r2SCAN run on corundum (aluminum(III) oxide), O vacancy next to Ge on the Al site (remark: Ge_Al–v_O can rearrange into a lower defect) finished: binding energy (Ge_Al^+1 + V_O^+2 -> (Ge_Al-V_O)^+3, positive if bound) = -0.92 eV, binding energy (Ge_Al^+1 + V_O^0 -> (Ge_Al-V_O)^+1, positive if bound) = 2.07 eV, binding energy (Ge_Al^0 + V_O^0 -> (Ge_Al-V_O)^0, positive if bound) = 2.30 eV, binding energy (Ge_Al^-1 + V_O^0 -> (Ge_Al-V_O)^-1, positive if bound) = 1.55 eV, binding energy (Ge_Al^-2 + V_O^0 -> (Ge_Al-V_O)^-2, positive if bound) = 2.70 eV
r2SCAN run on monoclinic gallium sesquioxide, C on the O site next to Al on the Ga site finished: binding energy (Al_Ga^0 + C_O^0 -> (Al_Ga-C_O)^0, positive if bound) = -0.51 eV, binding energy (Al_Ga^0 + C_O^-1 -> (Al_Ga-C_O)^-1, positive if bound) = -0.60 eV, binding energy (Al_Ga^0 + C_O^-2 -> (Al_Ga-C_O)^-2, positive if bound) = -0.54 eV
HSE06 run on gallium mononitride (GaN), interstitial Ga next to As on the N site finished: binding energy (As_N^0 + Ga_i^+3 -> (As_N-Ga_i)^+3, positive if bound) = 0.72 eV, binding energy (As_N^0 + Ga_i^+1 -> (As_N-Ga_i)^+1, positive if bound) = 0.72 eV
r2SCAN run on monoclinic zirconium(IV) oxide, Ti on the Zr site next to F on the O site finished: binding energy (F_O^+1 + Ti_Zr^0 -> (F_O-Ti_Zr)^+1, positive if bound) = 0.11 eV, binding energy (F_O^+1 + Ti_Zr^-1 -> (F_O-Ti_Zr)^0, positive if bound) = 0.43 eV
HSE06 run on HfZrO4 in Pc, Mg on Hf's site next to W on Hf's site, an ordered alloy (remark: the host may rearrange around Mg_Hf–W_Hf(+3); the host may rearrange around Mg_Hf(+1); a lower state of Mg_Hf(+1) may be missing) finished: binding energy (Mg_Hf^+1 + W_Hf^+2 -> (Mg_Hf-W_Hf)^+3, positive if bound) = 0.15 eV
r2SCAN run on InGaZnO4 in P2/m, Al on Ga's site next to interstitial F, an ordered alloy (remark: Al_Ga–F_i(+1) can rearrange into a lower defect; Al_Ga–F_i can rearrange into a lower defect; F_i(+1) can rearrange into a lower defect; F_i can rearrange into a lower defect) finished: binding energy (Al_Ga^0 + F_i^+1 -> (Al_Ga-F_i)^+1, positive if bound) = 0.17 eV
PBE0 run on monoclinic HfO2 in P21/c, Ba on Hf's site next to Ti on Hf's site finished: binding energy (Ba_Hf^-2 + Ti_Hf^0 -> (Ba_Hf-Ti_Hf)^-2, positive if bound) = 0.80 eV, binding energy (Ba_Hf^-2 + Ti_Hf^-1 -> (Ba_Hf-Ti_Hf)^-3, positive if bound) = 0.04 eV
r2SCAN run on zircon-type hafnium(IV) silicate, Hf vacancy next to F on the O site finished: binding energy (F_O^+1 + V_Hf^-2 -> (F_O-V_Hf)^-1, positive if bound) = 2.04 eV
r2SCAN run on low quartz (silicon(IV) oxide), Cu at an interstitial site next to C on the Si site (remark: C_Si–Cu_i can rearrange into a lower defect) finished: binding energy (C_Si^0 + Cu_i^+2 -> (C_Si-Cu_i)^+2, positive if bound) = 0.87 eV, binding energy (C_Si^0 + Cu_i^+1 -> (C_Si-Cu_i)^+1, positive if bound) = 0.23 eV, binding energy (C_Si^0 + Cu_i^0 -> (C_Si-Cu_i)^0, positive if bound) = 2.07 eV
r2SCAN run on anatase titanium(IV) oxide, H at an interstitial site next to Al on the Ti site finished: binding energy (Al_Ti^0 + H_i^+1 -> (Al_Ti-H_i)^+1, positive if bound) = 0.13 eV, binding energy (Al_Ti^-1 + H_i^+1 -> (Al_Ti-H_i)^0, positive if bound) = 0.22 eV
r2SCAN run on h-boron nitride, Mg on the B site next to antisite B on the N sublattice (remark: B_N–Mg_B(-3) has rearranged away from the named sites; B_N–Mg_B(-3) may not be converged) finished: binding energy (B_N^-2 + Mg_B^-1 -> (B_N-Mg_B)^-3, positive if bound) = 0.08 eV
HSE06 run on germanium (Ge), O at an interstitial site next to a substitutional Bi dopant finished: binding energy (Bi_Ge^+1 + O_i^0 -> (Bi_Ge-O_i)^+1, positive if bound) = -0.03 eV
r2SCAN run on elemental silicon (Si), substitutional C dopant next to a substitutional Al dopant finished: binding energy (Al_Si^-1 + C_Si^0 -> (Al_Si-C_Si)^-1, positive if bound) = 0.72 eV
HSE06 run on zinc-blende AlAs in F-43m, O on As's site next to a vacancy of As (remark: the host may rearrange around O_As–v_As(+1); O_As–v_As can rearrange into a lower defect) finished: binding energy (O_As^+1 + V_As^0 -> (O_As-V_As)^+1, positive if bound) = 0.94 eV
r2SCAN run on gallium monoarsenide (GaAs), S on the As site next to B on the Ga site finished: binding energy (B_Ga^0 + S_As^+1 -> (B_Ga-S_As)^+1, positive if bound) = -0.33 eV
PBE0 run on zinc monoxide (ZnO), Li at an interstitial site next to N on the O site finished: binding energy (N_O^0 + Li_i^+1 -> (N_O-Li_i)^+1, positive if bound) = 0.11 eV, binding energy (N_O^-1 + Li_i^+1 -> (N_O-Li_i)^0, positive if bound) = 0.70 eV
HSE06 run on quartz-type germanium(IV) oxide, O vacancy next to Si on the Ge site finished: binding energy (Si_Ge^0 + V_O^0 -> (Si_Ge-V_O)^0, positive if bound) = -1.02 eV
HSE06 run on 4H-carborundum in P63mc, Ga on the Si site next to B on the Si site finished: binding energy (EF at the VBM, positive if bound) = 0.47 eV, binding energy (EF at midgap, positive if bound) = -0.45 eV, binding energy (EF at the CBM, positive if bound) = -0.45 eV, binding energy (neutral pair from neutral constituents, positive if bound) = 0.47 eV
PBE0 run on cubic yttrium sesquioxide, Si on the Y site next to F on the O site finished: binding energy (F_O^+1 + Si_Y^+2 -> (F_O-Si_Y)^+3, positive if bound) = 0.13 eV, binding energy (F_O^+1 + Si_Y^+1 -> (F_O-Si_Y)^+2, positive if bound) = 0.35 eV, binding energy (F_O^+1 + Si_Y^-1 -> (F_O-Si_Y)^0, positive if bound) = 1.10 eV, binding energy (F_O^0 + Si_Y^-1 -> (F_O-Si_Y)^-1, positive if bound) = 1.15 eV, binding energy (F_O^-1 + Si_Y^-1 -> (F_O-Si_Y)^-2, positive if bound) = 0.89 eV
HSE06 run on cubic diamond (carbon), substitutional P dopant next to a substitutional Be dopant finished: binding energy (EF at the VBM, positive if bound) = 1.61 eV, binding energy (EF at midgap, positive if bound) = 2.04 eV, binding energy (EF at the CBM, positive if bound) = 1.56 eV, binding energy (neutral pair from neutral constituents, positive if bound) = 5.32 eV
r2SCAN run on A-type lanthanum sesquioxide, interstitial O next to Al on the La site finished: binding energy (Al_La^+1 + O_i^0 -> (Al_La-O_i)^+1, positive if bound) = 0.46 eV, binding energy (Al_La^0 + O_i^0 -> (Al_La-O_i)^0, positive if bound) = 0.12 eV, binding energy (Al_La^0 + O_i^-2 -> (Al_La-O_i)^-2, positive if bound) = 0.56 eV
HSE06 run on aluminium nitride (AlN), Al vacancy next to B on the Al site (remark: B_Al–v_Al can rearrange into a lower defect; v_Al can rearrange into a lower defect) finished: binding energy (EF at midgap, positive if bound) = 0.45 eV, binding energy (EF at the CBM, positive if bound) = 0.31 eV, binding energy (neutral pair from neutral constituents, positive if bound) = 0.51 eV
HSE06 run on cubic diindium trioxide, C on the O site next to Al on the In site (remark: Al_In–C_O(+6) may not be converged; C_O(+6) may not be converged) finished: binding energy (Al_In^0 + C_O^+6 -> (Al_In-C_O)^+6, positive if bound) = 1.26 eV
HSE06 run on zinc-blende ZnSe in F-43m, Cl on Se's site next to Cl on Se's site finished: binding energy (EF at the VBM, positive if bound) = -0.37 eV, binding energy (EF at midgap, positive if bound) = -0.37 eV